Compound & Space group & Functional & Result \\
\hline
Na3LiGe2O6 & P21, No. 4 & r2SCAN & average volume per atom 13.0 Å³/atom \\
ReGa2Ge & P21/c & PBE & total magnetic moment per atom 0.00 μB/atom \\